TiNb4CN4 (space group P3m1) by DFT-r2SCAN => energy of formation -1.18 eV/atom
ScMg2Sb (space group P4/mmm) by rev-vdW-DF2 (remark: doubtful: it includes the strain energy of another functional's geometry) => energy of formation -0.38 eV/atom
Y6AlGaC2 (space group Fm-3m) by DFT-r2SCAN => density 4.698 g/cm³, mean distance to the nearest neighbour 2.638 Å, lattice constant a 9.743 Å, mean distance from C to its 6 nearest neighbours 2.436 Å
RbCdClBr2 (space group P21/m) by DFT-r2SCAN => lowest optical phonon at the zone centre (negative if imaginary) 38.71 cm⁻¹, mean electronic relative permittivity 3.037, long-wavelength refractive index (mean over directions) 1.743
half-Heusler MgPtSb (space group F-43m), -1% biaxial strain in the (110) plane by DFT-r2SCAN => lowest optical phonon at the zone centre (negative if imaginary) 134.7 cm⁻¹
orthorhombic copper germanate, under uniaxial strain of -1.5% in the [010] direction, other dimensions fixed by PBEsol+D3(BJ) (remark: not the ground state) => largest spin moment on one atom 0.584 μB
BaCaZnAu2 (space group I-4m2) by DFT-PBEsol => density of states within about 0.2 eV of the Fermi level 0.603 states/eV per atom, shear modulus (Hill average) 12.22 GPa, Young's modulus (Hill average) 33.87 GPa, elastic constant C11 60.71 GPa, elastic constant C12 47.42 GPa, elastic constant C13 38.34 GPa
In3BiTe4 (space group I4/mmm) by DFT-PBEsol (remark: without LO-TO splitting) => top optical phonon 107 cm-1
Ge3C (space group P-4m2) by optB88-vdW => density of states within about 0.2 eV of the Fermi level 0.120 states/eV per atom
HfSiC2 (space group P63mc) by MS-PBEl => energy of formation -0.07 eV/atom
Pt2AgAu5 (space group I4/mmm), -3% uniaxial deformation along [110] by DFT-r2SCAN => volume 16.8 Å³/atom
GaBP2 (space group P3m1) by DFT-PBEsol => shear modulus (Hill average) 81.62 GPa, Young's modulus (Hill average) 197.0 GPa, elastic constant C11 218.1 GPa, elastic constant C12 52.23 GPa, elastic constant C13 41.20 GPa
ordered Rb0.5K0.5SbS2 (space group C2) by SG4 => lowest optical phonon at the zone centre (negative if imaginary) 40.35 cm⁻¹
Ba4PoTe3 (space group Pm-3m) by DFT-HSE06 => theoretical smallest direct gap 2.248 eV
In2Sn (space group C2/m) by optB86b-vdW (remark: doubtful: it includes the strain energy of another functional's geometry) => energy of formation 0.00 eV/atom
ordered Mg0.5Zn0.5O (space group P-6m2), at a pressure of 4 GPa by DFT-HSE06 => theoretical band gap 2.90 eV; vs observed: Mg0.5Zn0.5O (alloy): band gap 4.5 eV (film)